Q: What does r2SCAN+rVV10 give for Cu2TiSe3 in P21/m?
A: The 11 component of the elastic stiffness tensor in Voigt notation is 36.8 GPa, the 12 component of the elastic stiffness tensor in Voigt notation is 18.8 GPa, the 13 component of the elastic stiffness tensor in Voigt notation is 22.9 GPa, the 22 component of the elastic stiffness tensor in Voigt notation is 123 GPa, the 23 component of the elastic stiffness tensor in Voigt notation is 26.4 GPa and the 33 component of the elastic stiffness tensor in Voigt notation is 76.4 GPa.

Task: estimate the DFT-r2SCAN result for AgMgVO4 in I-4.
Answer: 16 component of the elastic stiffness tensor in Voigt notation 0.9 GPa

Task: estimate the DFT-r2SCAN result for Ba8In3Zn2 in P2/m, No. 10.
Answer: 44 component of the elastic stiffness tensor in Voigt notation 2.7 GPa, 55 component of the elastic stiffness tensor in Voigt notation 6.0 GPa, 66 component of the elastic stiffness tensor in Voigt notation 4.7 GPa, 15 component of the elastic stiffness tensor in Voigt notation -4.1 GPa, 25 component of the elastic stiffness tensor in Voigt notation 0.2 GPa and 35 component of the elastic stiffness tensor in Voigt notation 4.3 GPa

Task: estimate the DFT-r2SCAN result for AgIr2O6 in P-31m, No. 162.
Answer: 11 component of the elastic stiffness tensor in Voigt notation 243 GPa, 12 component of the elastic stiffness tensor in Voigt notation 129 GPa, 13 component of the elastic stiffness tensor in Voigt notation 53.9 GPa, 33 component of the elastic stiffness tensor in Voigt notation 83.6 GPa, 44 component of the elastic stiffness tensor in Voigt notation 21.9 GPa and 15 component of the elastic stiffness tensor in Voigt notation -9.5 GPa

Task: estimate the r2SCAN+rVV10 result for α-NaFeO2-type BiKSe2.
Answer: 11 component of the elastic stiffness tensor in Voigt notation 74.3 GPa, 12 component of the elastic stiffness tensor in Voigt notation 19.8 GPa, 13 component of the elastic stiffness tensor in Voigt notation 25.2 GPa, 33 component of the elastic stiffness tensor in Voigt notation 57.7 GPa, 44 component of the elastic stiffness tensor in Voigt notation 27.4 GPa and 14 component of the elastic stiffness tensor in Voigt notation 13.0 GPa

Q: What does DFT-r2SCAN give for CuO8Rh3Sr2 in Cm, No. 8?
A: The 46 component of the elastic stiffness tensor in Voigt notation is -6.2 GPa.

Task: estimate the DFT-r2SCAN result for AgPd4Te in P21/m, No. 11.
Answer: 46 component of the elastic stiffness tensor in Voigt notation -1.8 GPa

Q: What does r2SCAN+rVV10 give for C3H4KN7O in P21, No. 4?
A: The 11 component of the elastic stiffness tensor in Voigt notation is 22.1 GPa, the 12 component of the elastic stiffness tensor in Voigt notation is 13.9 GPa, the 13 component of the elastic stiffness tensor in Voigt notation is 19.1 GPa, the 22 component of the elastic stiffness tensor in Voigt notation is 38.1 GPa, the 23 component of the elastic stiffness tensor in Voigt notation is 21.4 GPa and the 33 component of the elastic stiffness tensor in Voigt notation is 87.5 GPa.